DFT results

At the scalar-relativistic ωB97M-V level, an isolated pair of neutral Mo and Pt atoms (lowest electronic state found, relative to the separate atoms) (remark: not checked against measurements) shows an interatomic potential at 0.8 Å of 682.4 eV, an interatomic potential at 0.9 Å of 405.4 eV and an interatomic potential at 1 Å of 244.5 eV.
According to r²SCAN-D4/SMD//B3LYP-D4, V-O bond breaking by HF₂⁻(aq) in V₂O₅ modeled as a VO(OH)₂-OVO(OH)₂ cluster (1 M etchant, 3 more waters treated explicitly, bond from the metal to the incoming group forms first) (remark: this method missed its lab check; the metal has fewer neighbors than in many solids, so may react far more easily than its film; the metal may hold too few waters; ωB97M-V's barriers on metals are below measured ones; forms with a further bridge, which can be much lower, were left out) has a maximum Gibbs energy rise from the reactants or any minimum to a later transition state at 25 °C of 25.4 kJ/mol and a log10 of the per-bond transition state theory rate in s⁻¹ at 25 °C in 1 M etchant of 8.3.
According to LAK + Boltzmann transport with a constant mean free path, ZrRhP [Pnma] (r2SCAN structure, axes b < a < c) (remark: the same calculation in r2SCAN missed its lab check; its Fermi surface is small, so slight doping could change this greatly; the mean Hall coefficient's sign depends on the scattering that is assumed) has a low-field ordinary Hall constant at 295 K for a field applied along the a direction (positive if hole-like) of 17.9 ×10⁻¹⁰ m³/C, a weak-field ordinary Hall coefficient at 295 K with the magnetic field along the b axis of 19.3 ×10⁻¹⁰ m³/C, an ordinary weak-field Hall coefficient at 295 K with the field along the c axis (negative for electron-like carriers) of 116 ×10⁻¹⁰ m³/C and a directional mean of the ordinary Hall coefficient for ωcτ ≪ 1 at 295 K (RH < 0 for electrons) of 51.0 ×10⁻¹⁰ m³/C.
According to hybrid DFT (HSE06), a N–Al defect pair (N_O–Al_Hf) in monoclinic HfO₂ (charge +1, spin 1/2, on the O site with 3 Hf at a mean 2.08 Å, about C1 symmetry, nucleus: Hf with 7 O at 2.03 to 2.27 Å, 4.38 Å from the atom with the most spin) (remark: this charge is never the stable one) has a ∫(ρ↑ − ρ↓) dV over the atom's Voronoi cell of 0.002 electrons and a d contribution to the site's PAW-sphere spin magnetisation of 0.002 electrons.
At the ωB97M-V//ωB97X-D3(BJ) level, gaseous SiH(CF3) (name: hydrido(trifluoromethyl)silicon) shows an adiabatic electron affinity of 1.65 eV.
At the B2GP-PLYP-D3(BJ)//ωB97X-D3(BJ) level, the gas-phase dissociative electron attachment e⁻ + Ti(NHMe)4 → Ti(NHMe)3 + NHMe⁻ (remark: not checked against measurements) shows a thermodynamic energy threshold E_thr at 0 K of 3.29 eV.
At the r²SCAN with a full core hole level, an O atom (neighbours Ga at 1.83 Å (which has 4 O), Zn at 2.06 Å (5 O), In at 2.12 Å (5 O), Zn at 2.14 Å (5 O)) in InGaZnO₄ with an amorphous structure (pristine, quenched model 5, 1 eV broadening, energies calibrated against the measured ZnO peak) (remark: such values missed their lab check; a learned potential made the glass) shows an O K-edge absorption onset at a cross section of 0.25 Mb of 532.55 eV, an E_centroid (O K-edge XAS, 528–548 eV) of 538.63 eV, an O K-edge XAS peak position (1st of 2 peaks) of 535.5 eV and a position of the 2nd of 2 oxygen K-edge absorption peaks of 544.0 eV.
According to HSE06 on r²SCAN geometries, an O atom (bonded to 2 In and 1 Zn at 1.98 to 2.16 Å) in a-In-Zn-O (cation ratio In:Zn = 1:1) (no defects, quench #2) (remark: such values missed their lab check; a learned potential made the glass) has an electric quadrupole coupling constant C_Q of the O-17 nucleus of 4.04 MHz.
According to DFT (r2SCAN), C on the Al site (C_Al) in α-Al₂O₃ [R3̄c] (remark: this charge state isn't settled) has a nearest-neighbour distance dNN of C (neighbour: O), charge -1 of 1.28 Å, a distance of the C atom from the lattice site, charge -1 of 0.46 Å, a nearest-neighbour distance dNN of C (neighbour: O), charge -2 of 1.20 Å, a distance of the C atom from the lattice site, charge -2 of 1.71 Å, a nearest-neighbour distance dNN of C (neighbour: O), charge -4 of 1.37 Å and a distance of the C atom from the lattice site, charge -4 of 1.71 Å.
At the rev-vdW-DF2 level, the surface reaction CH₂CH(CH)O_ads → CH₂CHO_ads + CH_ads over Ir(111) shows a breaking C–C bond length in the transition state of 1.89 Å, a magnitude of the imaginary vibrational wavenumber at the saddle point, slab kept rigid of 568 1/cm, a net adsorbate charge at the transition state from Bader analysis of -0.62 e and a ZPE correction to the forward barrier of -0.08 eV.
At the r²SCAN+rVV10 with HSE06 band edges level, Ge on the S site (Ge_S) in 2H-MoS₂ [P6₃/mmc] (remark: may be too deep; only probably shallow) shows an ε(-1/0) − Ev of 0.03 eV and an Ec − ε(-1/0) of 1.45 eV.
According to r²SCAN+rVV10, the reaction Si-F + H2O → Si-OH + HF of one molecule with one Si-F bond in FSG dielectric (SiOF) with [F] = 7 at.% (Si₃₆F₈O₆₈) (at one 1.58 Å bond picked as typical, with the attacked Si bonded to F at 1.58, O at 1.60, O at 1.60 and O at 1.63 Å, and the leaving F to 1 Si, with the molecule beside it, before it reacts) (remark: the glass is a bond-switching model) has a d(Si–F) between the attacked and leaving atoms of 1.59 Å, a d(Si–O) between the attacked atom and the O from the molecule of 4.00 Å, a d(O_molecule–H_transferred) of 0.97 Å and an interatomic distance between the departing F and the migrating H of 3.33 Å.
According to r²SCAN-D4//ωB97X-D3(BJ), the MoCl₄ + O⁺ + 2e⁻ channel in the electron ionization of gas-phase MoOCl₄ (remark: not checked against measurements) has a thermodynamic energy threshold E_thr at 0 K of 18.67 eV.
At the DFT-LDA level, Sr-Hf co-doped wurtzite AlN with 8.33% Sr and 8.33% Hf on the cation sites (zero stress, one Al₄₀Sr₄Hf₄N₄₈ special quasirandom structure (SQS), single-domain) (remark: not checked against measurements) shows an elastic constant C11 of 310 GPa, an elastic constant C12 of 138 GPa, an elastic constant C13 of 117 GPa, an elastic constant C33 of 285 GPa and an elastic constant C44 of 91 GPa.
According to DFT (r2SCAN), barium-doped ZrO₂ in the polar Pca2_1 phase, Ba on 3.12% of cation sites with compensating V_O on 1.56% of O sites ((111) film, -2% biaxial strain, Zr₃₁BaO₆₃ SQS cell, single domain, axis 1 = long axis, axis 3 ∥ P (fluorite reference)) (remark: not checked against measurements) has an elastic constant C44 of 86 GPa, an elastic constant C55 of 86 GPa and an elastic constant C66 of 117 GPa.
At the a mean-field microkinetic model on rev-vdW-DF2 (worse than guessing on published processes) level, thermal (plasma-free) ALD of Mo on Mo(110), MoOCl₃ + B₂H₆ chemistry (doses: 10 Pa for 2 s then 100 Pa for 10 s, with 5 s purges) (remark: this model missed its lab check; rests on which adsorbates are assumed to crowd each other; the film may be impure; by-products leave only because the model's crowding weakens their binding) shows a minimum temperature of the ALD window, scanned from 50 to 400 °C of 350 °C and an upper temperature limit of the ALD window (scanned from 50 to 400 °C) of 400 °C.
At the DD-RSH-CAM level, Sb on the S site (Sb_S) in zinc blende ZnS (remark: this method missed its lab check on levels) shows a ZPL energy for electron capture by the 0 charge state of 2.10 eV, a relaxation energy E_rel (electron capture, initial charge 0) of 0.47 eV, a ⟨ħω⟩ (e⁻ capture, initial q = 0) of 30 meV, a lower bound on the HR factor for electron capture at charge 0 of 15.6, a classical energy barrier to non-radiative electron capture by the defect in charge state 0 of 1.45 eV and an emission maximum assuming radiative electron capture by a center of charge 0 of 1.64 eV.
At the PBEsol on r²SCAN+rVV10 geometries level, TiO₂ in the rutile structure with Y on 1 of the Ti sites and F on 1 of the O sites in 16 formula units (lowest-energy arrangement identified, zero stress, space group Cm (No. 8), axes of the ideal rutile cell with a ≤ b) (remark: not checked against measurements; the rutile cell can't hold a distortion that may lower it) shows an average a-axis dynamical effective charge of oxygen of -3.00 e, an avg. O Born effective charge (BEC, bb component) of -3.00 e, a mean oxygen Born dynamical charge along c of -3.66 e, an average a-axis dynamical effective charge of fluorine of -1.71 e, an avg. F Born effective charge (BEC, bb component) of -1.71 e and a mean fluorine Born dynamical charge along c of -1.79 e.
At the DFT (r2SCAN) level, O vacancy near the amorphous Al₂O₃/amorphous In₃GaZn₂O₈ interface (z = 2.8 Å into a-In₃GaZn₂O₈ (z = 0 at interface 2), bonding neighbors: 1 Ga, 1 In, 1 Zn) (remark: one site in one model; includes a wider rearrangement of the stack; not converged with the cell's size; a lower structure may be missing; the same calculation in HSE06 missed its lab check) shows an effective correlation energy U_eff at charge state +1 of -0.89 eV.
At the LAK on r²SCAN geometries level, a Ga atom (bonded to 4 O; 3.59 Å from the defect) at an O vacancy holding two H (charge 0; as two H on metals; the missing O was bonded to 2 Ga and 1 Zn; nearest metals Ga at 1.9 Å, Zn at 1.9 Å, Ga at 2.2 Å, Ga at 2.8 Å and In at 3.6 Å) in amorphous phase of In-Ga-Zn-O with 2:1:1 cation stoichiometry (remark: such values missed their lab check; a learned potential made the glass; includes a lasting rearrangement of the glass; the sign means little, as η is near 1) shows a ⁷¹Ga quadrupolar coupling constant C_Q of 22.8 MHz.
According to hybrid DFT (HSE06), a vacancy–C defect pair (V_N–C_Si) in β-Si₃N₄ (charge 0, spin 1/2, on the N site with 3 Si at a mean 1.73 Å, about Cs symmetry, nucleus: Si with 4 N at 1.72 to 1.76 Å, 2.83 Å from the atom with the most spin, mean of 2 alike) (remark: the isotropic part lacks core polarization) has a ²⁹Si Fermi contact term of -41.4 MHz and a ²⁹Si anisotropic hyperfine parameter b (with A∥ = a + 2b) of -2.41 MHz.
According to B2GP-PLYP-D3(BJ)//ωB97X-D3(BJ), the gas-phase dissociation SeHBr → SeH + Br (remark: not checked against measurements) has a bond strength (BDE, 0 K) of 2.02 eV.
According to ωB97M-V/SMD//B3LYP-D4, the aqueous cleavage of the Si-Br bond of Si(SiH3)3-Br (a cluster model of silicon after a halogen's etch) by HO2⁻ (keeping its O-O bond) (3 additional explicit water molecules, 1 M etchant, associative mechanism) (remark: this method missed its lab check; rough, as its top isn't a saddle) has a gas-phase electronic contribution to the activation free energy at 25 °C of -80.0 kJ/mol, a ΔΔG‡_solv (continuum model, 25 °C) of 53.3 kJ/mol, a ΔZPE‡ at 25 °C of 7.0 kJ/mol, a thermal enthalpy contribution to the Gibbs free energy of activation at 25 °C of 2.4 kJ/mol and a −TΔ‡S (25 °C) of 48.3 kJ/mol.
According to r²SCAN-D4//ωB97X-D3(BJ), the gas-phase ion-pair formation e⁻ + Pt(CO)2(CNMe) → Pt(CO)2⁺ + CNMe⁻ (as loosely held pieces) + e⁻ (CNMe: methyl isocyanide) (remark: not checked against measurements) has a thermodynamic energy threshold E_thr at 0 K of 10.81 eV.
At the DFT-LDA level, Hf₀.₅Zr₀.₅O₂:Pb (9.38 cat%) in the monoclinic P21/c phase with compensating V_O on 4.69% of sites (unstressed, disorder represented by a single Zr₁₅Hf₁₄Pb₃O₆₁ quasirandom cell) shows an εr^S (static, mean) of 23.0, an ε_min^S (static, smallest principal value) of 19.8, a middle principal static relative permittivity at fixed strain of 24.2 and a largest principal static relative permittivity ε^S of 24.9.
At the ωB97M(2)//PBE0-D3(BJ) level, the gas-phase reaction Te(OMe)2 + H2O → Te(OH)(OMe) + MeOH (remark: not checked against measurements; the barrier from the reactants' complex may be much higher) shows an apparent enthalpy barrier of the single step at 298 K, relative to infinitely separated reactants of 53.0 kJ/mol.
At the DD-PBE0 level, O-site F in amorphous Ga-Zn mixed oxide ([Ga]:[Zn] = 1:5) (O site originally coordinated by two Ga (1.82, 1.84 Å) and one Zn (1.98 Å), Fermi level at the CBM, referenced to ½F₂ and ½O₂) (remark: a learned potential made the glass; not checked against measurements; one site in one model; the ion has left its site, so it's more like an interstitial near a neutral vacancy) shows an E_f (q = -1) of -0.33 eV.
According to scalar-relativistic r²SCAN, a two-atom system of uncharged Y and Tc in free space (lowest state identified, spin-unrestricted SCF) has a ⟨S**2⟩ at r = 1.3 Å of 0.00, a ⟨S**2⟩ at r = 1.4 Å of 0.00, a ⟨S**2⟩ at r = 1.5 Å of 0.00, a ⟨S**2⟩ at r = 1.6 Å of 0.00, a ⟨S**2⟩ at r = 1.8 Å of 2.01 and a ⟨S**2⟩ at r = 2 Å of 2.03.
At the DFT (r2SCAN) level, an O atom (bonded to 2 In and 2 Ga at 1.94 to 2.34 Å) in amorphous In-Ga oxide (In:Ga = 1:1) (defect-free, quenched sample 2) (remark: such values missed their lab check; a learned potential made the glass) shows an electric quadrupole coupling constant C_Q of the O-17 nucleus of 2.15 MHz and an asymmetry parameter η of the electric field gradient tensor of 0.83.
At the rev-vdW-DF2 level, CH₃I adsorbed on the W(110) surface (remark: this method missed its lab check) shows an E_ads (negative if bound) of -1.23 eV and an E_f [CH₄(g)/HI(g)/H₂(g) reference] of -0.58 eV.
According to r²SCAN+rVV10, a slab model of the monoclinic ZrO₂ (1̄11) surface (P21/c, free-standing, 8 cation layers) (with 4 adsorbed H₂O per face in a 44 Å² surface unit cell) (remark: not checked against measurements; some molecules are loosely bound and turn easily; sensitive to the arrangement of H) has a cation layer 7 effective coordination number (layers numbered from the higher-vacuum-level side) of 6.7 and a cation layer 8 effective coordination number (layers numbered from the higher-vacuum-level side) of 6.7.
According to TASK on r²SCAN geometries, titanium-doped P6₃mc ZnO with 2.08% substitution on the zinc sublattice (8.8×10²⁰ dopant atoms/cm³) (periodically doped with neutral impurities, r2SCAN cell parameters from before doping, excluding SOC) (remark: not checked against measurements) has a carrier group velocity at the Fermi surface divided by that of the pristine host band, corrected for the array's zone folding of 0.97, a Bloch spectral weight of the unfolded band at the Fermi level EF of 95 %, a titanium admixture in the band at the Fermi energy of 2.1 % and a projection of the pristine host band onto the atom the dopant replaces, at the Fermi surface of 0.9 %.